Calculated properties

1. Ag6Mo2O7IF3 in No. 156: r²SCAN volume 15.8 Å³ per atom
2. MnCo5BeSi in No. 123: r²SCAN strain at the best match to Si(001) that keeps its symmetry 1.2 %, smallest cell that fits Si(001) within 2% 15 Å², strain at the best simple match to Si(001) that keeps its symmetry 1.2 %, strain at the best simple match to Si(001) 1.2 %
3. CuNi3O4 in No. 139: r²SCAN largest atomic moment 1.57 μB, magnetisation 0.00 T, size of the spin polarisation at Fermi level 0.0 %, lead of parallel spins over the best other order -122.6 meV per magnetic atom
4. CsSrP in P4/nmm: r²SCAN volume 39.0 Å³ per atom
5. BaSr2AlO4F in I4/mcm: r²SCAN energy of formation -3.36 eV per atom
6. HfOsP in No. 189: r²SCAN density 14.72 g/cm³, energy above competing phases 15 meV/atom, cohesive energy 6.91 eV/atom, states at Fermi level 0.62 per eV per atom
7. Y2Mn2GaSi in No. 99, transition: Néel: PBE linear response Curie-Weiss temperature by linear response 535 K
8. Cr3Fe2Sn3 in No. 194: GGA-PBE net moment 0.00 μB per atom
9. FeCrO3 in No. 155: r2SCAN+U net moment 0.00 μB per atom
10. Li2BaCl4 in I422: r²SCAN volume 25.1 Å³ per atom
11. wurtzite lithium fluoride: HSE computed least direct gap 10.02 eV [observed: LiF (Fm-3m): band gap = 14.2 eV (single crystal, direct)]
12. NaMgFeAs2 in P3m1: r²SCAN energy of formation -0.41 eV per atom